{"compound": "Ni3Co2", "space_group": "No. 139", "method": "DFT (r2SCAN)", "heat of formation [eV atom⁻¹]": -0.01}
{"compound": "Ir3Zn2", "space_group": "R-3m", "method": "DFT (r2SCAN)", "Bader partial charge averaged over Ir sites [e]": -0.34, "Bader partial charge averaged over Zn sites [e]": 0.51}
{"compound": "V2Tl3Cl9", "space_group": "No. 8", "method": "r2SCAN+U+rVV10", "normalized first moment of the occupied Cl 3p projected density of states about the VBM [eV]": -2.64}
{"compound": "CrTl3Na3Br8", "space_group": "No. 12", "method": "r2SCAN+U+rVV10", "μ_0M_s [T]": 0.099}
{"compound": "CuRh5", "space_group": "No. 123", "method": "DFT (r2SCAN)", "real dielectric function ε_1(633 nm)": -34, "imaginary dielectric function ε_2(633 nm)": 29}
{"compound": "PbCdLi2", "space_group": "No. 225", "method": "DFT (r2SCAN)", "shear modulus G [GPa]": 14.9, "modulus of elasticity in tension [GPa]": 39.3, "Poisson ratio": 0.32, "D_calc [g/cm3]": 7.05, "incompressibility K [GPa]": 36.2, "universal elastic anisotropy index": 9.8}
{"compound": "Zn4Pt2Ba3", "space_group": "No. 12", "method": "DFT (r2SCAN)", "unscreened free-electron (Drude) plasma energy [eV]": 3.27, "minimum Drude plasma frequency over polarization directions [eV]": 2.43, "lowest plasmon excitation energy [eV]": 8.71, "plasmonic quality factor −ε_1/ε_2 at 633 nm": 0.52, "fraction of incident sunlight absorbed by an opaque specimen [%]": 42, "T_lum (film thickness 10 nm) [%]": 41}
{"compound": "AcLa2Cs3S6", "space_group": "No. 12", "method": "r2SCAN+rVV10 shifted to the HSE06 gap", "long-wavelength limit of the optical refractive index n_∞": 2.11, "high-frequency dielectric constant": 4.47, "index of refraction n for 589 nm light": 2.21, "static electronic birefringence": 0.072, "Δn at 589 nm": 0.089, "reciprocal dispersive power": 16}
{"compound": "Fe(NH3)2PO4", "space_group": "P21/c", "method": "hybrid DFT (HSE06)", "calculated direct gap E_g^dir [eV]": 3.96}
{"compound": "CsAg2ClF2", "space_group": "P21/m", "method": "r2SCAN+rVV10", "atomic volume [A^3/atom]": 22.6}
{"compound": "LaYNiCu", "space_group": "Amm2", "method": "DFT (r2SCAN)", "atomic volume [A^3/atom]": 22.3}
{"compound": "Sn4OSe3", "space_group": "No. 31", "method": "r2SCAN+rVV10", "Sn 5s orbital occupancy per atom": 1.7, "normalized first moment of the occupied Sn 5s projected density of states about the VBM [eV]": -6.05, "Sn 5p orbital occupancy per atom": 1.5, "normalized first moment of the occupied Sn 5p projected density of states about the VBM [eV]": -3.36, "O 2p orbital occupancy per atom": 5.0, "normalized first moment of the occupied O 2p projected density of states about the VBM [eV]": -4.49}